Si3H8 adsorbed on a-Al2O3 with an OH site density of 7.2 sites/nm² (1.11 nm² cell) was studied in ωB97M-V//r2SCAN+rVV10 (remark: not checked against measurements; includes a surface proton's move; one patch of a glass that a learned potential made; the slab has a lower form), where its molecular E_ads, negative for exothermic adsorption equals -0.94 eV.
Within RPBE//rev-vdW-DF2, the elementary step *NH → *H + *N on Ni(111) (remark: not checked against measurements) is found to have a reaction energy with each species adsorbed separately of 0.35 eV.
NiSi [No. 62] (MnP-type structure, axes b < a < c, in shear on (010) along [001], other stresses relaxed) was studied in GGA-PBEsol (remark: not well converged with the k-mesh, so an early peak may not be real), where its true shear stress at a shear strain of 13.1% equals 9.80 GPa and its true shear stress at a shear strain of 14% equals 9.38 GPa.
Within PBEsol ΔSCF on r2SCAN+rVV10 geometries, a surface Hf atom (bonded to 6 O, and to Se of the adsorbate; 1.7 Å below the adsorbate-free surface's top heavy atom) beside reacted H2Se (split into HSe (on Hf) and H (on O)) on hydroxylated monoclinic HfO2(-111) surface (2.3 terminal OH/nm², 2.3 bridging OH/nm²) (coverage 0.76 per nm²) (remark: its lab check passed, but had no case like this; its calibration, in a metal, may not carry over; other products may be lower; less sure for a transition metal in a compound) is found to have a BE(Hf 4f7/2) relative to E_vac of the surface prior to adsorption (single-line experimental calibration) of 20.95 eV.
the gas-phase reaction Ga(vinyl)Cl2 → GaCl2 + vinyl was studied in a collision-limit estimate on r2SCAN-D4//PBE0-D3(BJ) (remark: not checked against measurements), where its upper-bound log10 k(p→∞) at 200 °C, with k in s⁻¹ equals -16.4, its upper-bound log10 k(p→∞) at 300 °C, with k in s⁻¹ equals -10.2 and its upper-bound log10 k(p→∞) at 400 °C, with k in s⁻¹ equals -5.9.
Within r2SCAN+rVV10, CF2 adsorbed on a free monolayer of WSe2 (coverage 0.66 per nm², intact) (remark: not checked against measurements) is found to have an E_ads (negative for stable adsorption) of -0.19 eV.
The etch step *AlH2 + *H → AlH3(g) (the Al is an adatom, and takes H from the terrace) on Al(111) with 8.2 H per nm² on its terrace (1.10 nm² cell) was studied in r2SCAN+rVV10 (remark: not checked against measurements; a higher saddle may lie on the way; other bonds change too), where its activation energy equals 0.09 eV, its reverse activation energy from the adsorbed products equals 0.16 eV and its effective activation energy Ea,eff (largest uphill climb from any state to a later one, desorption included) equals 0.77 eV.
Within r²SCAN, the fcc-Cu(111)/B20-PtAl(001) interface (listed from the bottom up, matched at 17:4 surface cells, strained by up to 1.9%, each crystal's close-packed rows turned from the last one's by 6°) (remark: an idealized interface) is found to have a d⊥ between lower Cu and upper PtAl of 2.42 Å, a shortest Cu-Al distance between the lower Cu and the upper PtAl of 2.38 Å and a shortest Cu-Pt distance between the lower Cu and the upper PtAl of 2.47 Å.